Calculated properties

| compound | symmetry | system | functional | result |
|---|---|---|---|---|
| monoclinic HfO2 | P21/c | F on O's site next to Zr on Hf's site | DFT (r2SCAN) | ε(+1/0) − E_v 4.38 eV; ε(0/−1) − E_v 4.74 eV |
| ordered ZnTe0.25Se0.75 | P-43m | antisite Te on the Zn sublattice | DD-RSH-CAM | ε(−1/−2) − E_v 2.13 eV; E_c − ε(−1/−2) 0.48 eV |